Computed values

Ag, at 12 GPa | SCC-DFTB (tight binding) | density of states N(E) averaged over approximately E_F ± 0.2 eV: 0.309 states/eV per atom | average electron speed at the Fermi level: 12.29 10⁵ m/s
MoCo2 (space group Fd-3m) | PBEsol | density of states N(E) averaged over approximately E_F ± 0.2 eV: 1.681 states/eV per atom | spin polarization near E_F: -17.58 % | shear modulus (VRH average): 138.3 GPa | E_Hill: 354.7 GPa | c11: 437.3 GPa | c12: 188.1 GPa
body-centered cubic K | AM05 | density of states N(E) averaged over approximately E_F ± 0.2 eV: 0.755 states/eV per atom | average electron speed at the Fermi level: 8.121 10⁵ m/s
Sr2Zr2SSe5 (space group Amm2) | PBE (remark: doubtful) | density of states N(E) averaged over approximately E_F ± 0.2 eV: 0.140 states/eV per atom
CsScCl3 (space group P63/mmc) | PBEsol | density of states N(E) averaged over approximately E_F ± 0.2 eV: 0.465 states/eV per atom
HfVO4 (space group Cmmm) | AM05 | density of states N(E) averaged over approximately E_F ± 0.2 eV: 0.604 states/eV per atom | spin polarization near E_F: 100 % | largest atomic spin magnetic moment: 0.992 μ_B
CrCoSeTe, freestanding sheet | PBE (remark: doubtful) | density of states N(E) averaged over approximately E_F ± 0.2 eV: 0.477 states/eV per atom | spin polarization near E_F: 67.91 % | largest atomic spin magnetic moment: 2.550 μ_B
Ba2N (space group R-3m), at 2 GPa | revPBE | density of states N(E) averaged over approximately E_F ± 0.2 eV: 0.652 states/eV per atom | average electron speed at the Fermi level: 2.772 10⁵ m/s
Mn3Fe3Ga2 (space group Amm2), (010) in-plane biaxial strain of -3% | PBEsol (remark: doubtful) | density of states N(E) averaged over approximately E_F ± 0.2 eV: 0.929 states/eV per atom | total energy per atom referenced to zero strain: 18.54 meV/atom
SnReSe2Te2 (space group Pm) | rev-vdW-DF2 | density of states N(E) averaged over approximately E_F ± 0.2 eV: 0.460 states/eV per atom
Ti4TeS3 (space group P-6m2) | LDA | density of states N(E) averaged over approximately E_F ± 0.2 eV: 0.665 states/eV per atom
InSbNAs (space group P3m1) | PBE (remark: doubtful) | density of states N(E) averaged over approximately E_F ± 0.2 eV: 0.056 states/eV per atom
B2 AuZn (space group Pm-3m) | PBE | density of states N(E) averaged over approximately E_F ± 0.2 eV: 0.245 states/eV per atom | average electron speed at the Fermi level: 14.52 10⁵ m/s | direction-averaged Drude plasma frequency: 9.337 eV | orientation-averaged ρλ product: 8.359 10⁻¹⁶ Ω m²
PdFe3 (space group Fm-3m) | r2SCAN | density of states N(E) averaged over approximately E_F ± 0.2 eV: 0.628 states/eV per atom | average electron speed at the Fermi level: 3.671 10⁵ m/s | spin polarization near E_F: -59.37 % | largest atomic spin magnetic moment: 3.077 μ_B
TaMo (space group Pm-3m), +5.4% shear strain between [001] and [110] | PBEsol | density of states N(E) averaged over approximately E_F ± 0.2 eV: 0.584 states/eV per atom | average electron speed at the Fermi level: 8.000 10⁵ m/s | shear stress: 3.764 GPa
CuAl (space group Pm-3m) | PBE | density of states N(E) averaged over approximately E_F ± 0.2 eV: 0.324 states/eV per atom | average electron speed at the Fermi level: 8.886 10⁵ m/s
TaWMo (space group Fmm2) | LAK | density of states N(E) averaged over approximately E_F ± 0.2 eV: 0.475 states/eV per atom | average electron speed at the Fermi level: 7.125 10⁵ m/s
Ag4AsF (space group R-3m), at 10 GPa | PBE+D3(BJ) | density of states N(E) averaged over approximately E_F ± 0.2 eV: 0.164 states/eV per atom
beta′-AgZn (space group Pm-3m), +1.5% uniaxial strain along [110] | PBE | density of states N(E) averaged over approximately E_F ± 0.2 eV: 0.254 states/eV per atom | average electron speed at the Fermi level: 13.98 10⁵ m/s
ZrAlN (space group P31m) | PBE | density of states N(E) averaged over approximately E_F ± 0.2 eV: 0.422 states/eV per atom
AlB2-type LuB2 (space group P6/mmm) | r2SCAN | density of states N(E) averaged over approximately E_F ± 0.2 eV: 0.262 states/eV per atom | average electron speed at the Fermi level: 7.240 10⁵ m/s
ZrSbH3 (space group Cmcm) | PW91 | density of states N(E) averaged over approximately E_F ± 0.2 eV: 0.231 states/eV per atom
Si2HfMo2N5 (space group R3m) | r2SCAN | density of states N(E) averaged over approximately E_F ± 0.2 eV: 0.312 states/eV per atom
LaPt2Si (space group R-3m) | PW91 | density of states N(E) averaged over approximately E_F ± 0.2 eV: 0.446 states/eV per atom | average electron speed at the Fermi level: 6.192 10⁵ m/s
FeCoSi4 (space group R-3m), +2.4% biaxial strain in the (0001) plane, other dimensions held | PBE | density of states N(E) averaged over approximately E_F ± 0.2 eV: 0.634 states/eV per atom | average in-plane stress (σ_xx + σ_yy)/2 (tensile > 0): 8.627 GPa
HfZr (space group R-3m), at 3 GPa | PBEsol | density of states N(E) averaged over approximately E_F ± 0.2 eV: 1.408 states/eV per atom | average electron speed at the Fermi level: 4.885 10⁵ m/s | enthalpy relative to the P-6m2 phase: 53.74 meV/atom
LaSc (space group P4/mmm) | PBEsol | density of states N(E) averaged over approximately E_F ± 0.2 eV: 1.084 states/eV per atom | average electron speed at the Fermi level: 3.949 10⁵ m/s
TiTaNbRu3 (space group Amm2), (010) in-plane biaxial strain of -2.4% | r2SCAN | density of states N(E) averaged over approximately E_F ± 0.2 eV: 0.780 states/eV per atom | total energy per atom referenced to zero strain: 22.11 meV/atom | average in-plane stress (σ_xx + σ_yy)/2 (tensile > 0): -9.275 GPa
MoReS4 (space group R3m), at 1.5 GPa | vdW-DF-cx | density of states N(E) averaged over approximately E_F ± 0.2 eV: 0.622 states/eV per atom
Nb4VN5 (space group R-3m) | LDA | density of states N(E) averaged over approximately E_F ± 0.2 eV: 0.546 states/eV per atom
NiCu (space group Pmmn), +0.75% biaxial strain in the (001) plane | PW91 | density of states N(E) averaged over approximately E_F ± 0.2 eV: 0.958 states/eV per atom | average electron speed at the Fermi level: 2.324 10⁵ m/s
hexagonal Ni2In | revPBE (remark: doubtful) | density of states N(E) averaged over approximately E_F ± 0.2 eV: 0.677 states/eV per atom